Q: What does PBE give for the (010) surface of MgZn2S3 in Cm (5.7 Å film)?
A: The EA is 3.0 eV.

Q: What does HSE06 give for an ultrathin sheet of SnMgGe4O6 (remark: doubtful)?
A: The EA is 2.5 eV.

Task: estimate the PBEsol result for an ultrathin sheet of Cd2AsPO6 (remark: doubtful).
Answer: EA 6.1 eV

Task: estimate the PBEsol result for CdKSb(100) surface in No. 129 (9.6 Å thick film).
Answer: EA 2.8 eV

Task: estimate the HSE06@PBE result for SnGeO4(010) surface in No. 65 (9.8 Å thick film).
Answer: EA 6.1 eV

Task: estimate the r²SCAN+D4 result for the (010) surface of Si2N2O in Cmc21 (11.1 Å film).
Answer: EA 3.1 eV

Task: estimate the PBE0+D3(BJ)-ATM result for InCdScO4(11-20) surface in No. 160 (8.5 Å thick film).
Answer: EA 2.8 eV

Q: What does LDA give for an ultrathin sheet of t-SnBaF4 (2 layers thick)?
A: The EA is 2.2 eV.

Q: What does r²SCAN+rVV10 give for an ultrathin sheet of PtSnSe4 in No. 10 (2 layers thick)?
A: The EA is 4.8 eV.

Q: What does BLYP give for Pb5S4Se(11-20) surface in No. 166 (8.6 Å thick film)?
A: The EA is 3.1 eV.

Q: What does PBE give for M'-type TaYO4(010) surface (5.5 Å thick film)?
A: The EA is 2.9 eV.

Q: What does PBE give for InAuTe2(11-20) surface in No. 160 (9.1 Å thick film)?
A: The EA is 4.0 eV.